| formula | system | functional | remark | Zr 3d BE shift (reference: mean peak position inside the amorphous Hf0.5Zr0.5O2, defect absent) [eV] |
|---|---|---|---|---|
| non-crystalline Hf0.5Zr0.5O2 layer over a non-crystalline SiO2 underlayer | Zr atom (bonded to 5 O at 1.97 to 2.81 Å; 3.9 Å from the defect's centre; 2.3 Å into the amorphous Hf0.5Zr0.5O2 from the interface) at an O vacancy (charge -2; 5.6 Å into the amorphous Hf0.5Zr0.5O2 from the interface) in a stack | HSE06 ΔSCF | atoms' shifts narrowly missed their lab check; one small model of the interface; includes a wider rearrangement of the stack | -2.26 |